Q: What does vdW-DF3-opt1 give for Li3AuI4 (Amm2) (on the lattice of Li3AgI4)?
A: The hole effective mass m_h* harmonically averaged over directions is 0.677 m_0.

Q: What does PBEsol give for 4H-GeC (P63mc, no. 186) (-4.5% [0001] uniaxial strain)?
A: The hole effective mass m_h* harmonically averaged over directions is 0.402 m_0, the energy relative to the unstrained structure is 35.95 meV atom⁻¹ and the uniaxial stress σ (positive in tension) is -21.64 GPa.

Task: estimate the r²SCAN+D3(BJ) result for CdSbO2F (P21/m) (-2% uniaxial strain along [010]).
Answer: hole effective mass m_h* harmonically averaged over directions 0.831 m_0, energy relative to the unstrained structure 1.988 meV atom⁻¹ and uniaxial stress σ (positive in tension) -2.092 GPa

Task: estimate the r2SCAN result for trigonal ordered In0.5Al0.5Sb0.5As0.5 (P3m1, no. 156).
Answer: hole effective mass m_h* harmonically averaged over directions 0.132 m_0, VRH shear modulus G 29.88 GPa, E_Hill 76.22 GPa, elastic stiffness constant C11 100.1 GPa and elastic stiffness constant C12 39.29 GPa